DFT results

crystal  space group  system  theory  remark  result
Au3Sb2  Pbam  (010) surface, 4.2 Å film  MVS  doubtful  DOS within ~0.2 eV of EF 0.319 states/eV per atom
NaAlPb2O6  No. 146  neutral Na antisite on the Al site (Na_{Al}), 40 atoms per supercell  DFT (r2SCAN)  -  average outward relaxation of the first-neighbor shell around the defect 0.239 Å; greatest distance moved by any host atom 0.328 Å